compound, symmetry, case, method, remark, result
Ba2PtZn6Al, R-3m, -, DFT (r2SCAN), -, EFG tensor eigenvalue Vzz for Pt 5.42 ×10²¹ V/m²; Pt quadrupolar asymmetry parameter ηQ 0.02
YSe₂O₆, P2₁/c, -, r2SCAN shifted to the HSE06 gap, -, 589 nm absorption coefficient due to k-conserving transitions 16 per μm
SrIrZn, Imma, 193Ir Mössbauer spectrum, DFT (r2SCAN), -, Ir quadrupole splitting -3.98 mm/s; EFG tensor eigenvalue Vzz for Ir -25.7 ×10²¹ V/m²; Ir quadrupolar asymmetry parameter ηQ 0.14
SrZnF₄(112) [I4₁/a] deposited on SiO₂(110) [I4̄2d], -, -, r2SCAN+rVV10, -, work per unit area to separate the interface into two free surfaces 0.62 J m⁻²; interface dipole potential step ΔV 0.28 eV
monoclinic barium orthotitanate, -, "La-on-Ba substitution (La_Ba), Wyckoff 4e, fractional coordinates (0.03, -0.0, 0.3), defect formation energy minimized over allowed chemical potentials", r2SCAN with HSE06 band edges, -, defect formation enthalpy with the Fermi energy at midgap -1.08 eV
Hf₄Ca₃SrO₁₂, Pm, -, DFT (r2SCAN), -, polaron effective mass m*p (electron) 1.7 m_e
Ba₄Sb₆O₁₉, I23, "Ba self-interstitial (Baᵢ), at the allowed chemical potentials that minimize its formation energy", r2SCAN with HSE06 band edges, further charges may be stable, ΔEf(q = +2) with the Fermi energy at the VBM -2.55 eV
kyanite (Al₂SiO₅), -, "N-on-O substitution (N_O), Wyckoff 2i, x = 0.26, y = 0.5, z = 0.72, growth conditions giving the defect its lowest formation energy", r2SCAN with HSE06 band edges, -, ΔEf(q = +2) with the Fermi energy at the VBM 0.54 eV
AuSbO₄, Cmmm, 197Au Mössbauer resonance, r2SCAN+rVV10, -, Au quadrupole splitting -3.08 mm/s; EFG tensor eigenvalue Vzz for Au -27.4 ×10²¹ V/m²; Au quadrupolar asymmetry parameter ηQ 0.61
C18H13AuFP, P-1, -, r2SCAN+rVV10, -, EFG tensor eigenvalue Vzz for Au -82.0 ×10²¹ V/m²; Au quadrupolar asymmetry parameter ηQ 0.18; Au quadrupolar coupling constant CQ (absolute value) 1085 MHz; highest Au NQR frequency 545 MHz
Fe₅USi₃, P4/mmm, -, DFT (r2SCAN), -, calculated VBM–CBM gap 0.00 eV
CuIrCa, Imma, -, DFT (r2SCAN), -, EFG tensor eigenvalue Vzz for Ir -20.4 ×10²¹ V/m²; Ir quadrupolar asymmetry parameter ηQ 0.04
cobalt trifluoride, P3₁21, -, r2SCAN+U, -, EFG tensor eigenvalue Vzz for Co 18.6 ×10²¹ V/m²; Co quadrupolar asymmetry parameter ηQ 0.02; Co quadrupolar coupling constant CQ (absolute value) 189 MHz; highest Co NQR frequency 40.4 MHz
Au₆Pd₁₂Ni, R3̄, 197Au Mössbauer resonance, DFT (r2SCAN), -, Au quadrupole splitting -0.12 mm/s; EFG tensor eigenvalue Vzz for Au -1.13 ×10²¹ V/m²; Au quadrupolar asymmetry parameter ηQ 0.32
ZnIrLa₄, F4̄3m, -, DFT (r2SCAN), -, EFG tensor eigenvalue Vzz for Ir 26.5 ×10²¹ V/m²; Ir quadrupolar asymmetry parameter ηQ 0.00; Ir quadrupolar coupling constant CQ (absolute value) 523 MHz; highest Ir NQR frequency 262 MHz
Ba₃AlB₃O₉, R3̄, "Nd-on-Ba substitution (Nd_Ba), at the allowed chemical potentials that minimize its formation energy", r2SCAN with HSE06 band edges, -, ΔEf(q = +1) with the Fermi energy at the VBM -2.79 eV; ΔEf(q = 0) with the Fermi energy at the VBM 2.32 eV; ΔEf(q = -1) with the Fermi energy at the VBM 7.87 eV
SnIn₇, Fm3̄m, -, DFT (r2SCAN), -, energy above the hull (EAH) 46 meV per atom
IrLaF₇, P2₁/c, 193Ir Mössbauer resonance, DFT (r2SCAN), -, Ir quadrupole splitting -6.72 mm/s; EFG tensor eigenvalue Vzz for Ir -43.6 ×10²¹ V/m²; Ir quadrupolar asymmetry parameter ηQ 0.04
HfIrAl, Cmcm, 193Ir Mössbauer spectrum, DFT (r2SCAN), -, Ir quadrupole splitting -1.78 mm/s; EFG tensor eigenvalue Vzz for Ir -10.9 ×10²¹ V/m²; Ir quadrupolar asymmetry parameter ηQ 0.63
IrVTi₂, P4/mmm, 193Ir Mössbauer resonance, DFT (r2SCAN), -, Ir quadrupole splitting -3.05 mm/s; EFG tensor eigenvalue Vzz for Ir -19.8 ×10²¹ V/m²; Ir quadrupolar asymmetry parameter ηQ 0.00
Au₂BaF₈, I422, -, DFT (r2SCAN), -, Au quadrupolar coupling constant CQ (absolute value) 276 MHz; highest Au NQR frequency 138 MHz
TeS, P1, -, HSE06 + spin-orbit coupling, -, "electrical conductivity divided by relaxation time (undoped, third-best conducting axis, 600 K) 8.6e-06 ×10¹⁸ per Ω m s"
PtIrRhCo, P4mm, -, r2SCAN + spin-orbit coupling, -, orbital moment per Rh atom (M ∥ c) 0.025 μ_B; orbital moment per Ir atom (M ∥ c) 0.015 μ_B; orbital moment per Pt atom (M ∥ c) 0.068 μ_B; orbital magnetic moment of cobalt with spins along the a axis 0.088 μ_B; orbital magnetic moment of rhodium with spins along the a axis 0.010 μ_B
TiCsBr₃, C2/m, -, r2SCAN + spin-orbit coupling, -, MAE per unit volume 0.015 MJ/m³; anisotropy energy E_ani 0.015 meV per magnetic atom